Computed values

[r2SCAN meta-GGA] reduced-density amorphous InGaZnO4 (ρ = 5.53 g cm⁻³), Zn atom (neighbours O at 1.89, 1.89 and 1.91 Å; nearest metal Ga at 2.99 Å; 2.59 Å from the defect) at an O vacancy (charge +2; the missing O was bonded to 2 In and 1 Zn; nearest metals In at 2.2 Å, In at 2.4 Å, Zn at 2.6 Å, Zn at 3.7 Å and Zn at 3.7 Å) (remark: such values missed their lab check; a learned potential made the glass): ⁶⁷Zn quadrupole coupling constant (C_Q) = 53.8 MHz, asymmetry η_Q of the quadrupole coupling tensor = 0.03